Simulation summary

A (100)-oriented surface of UOS (space group P4/nmm) (3.7 Å thick) was studied in GGA-PBEsol, where its ⟨d$_{NN}$⟩ equals 2.381 angstrom, its geometric slab thickness excluding atomic radii equals 2.802 angstrom and its shortest nearest-neighbor distance equals 2.230 angstrom.
Within rVV10, Gd substituting for Hf in 1T-HfS$_{2}$ (space group P$\bar{3}$m1) (substituted fraction x = 1/9) is found to have a substitution energy of 0.4 eV.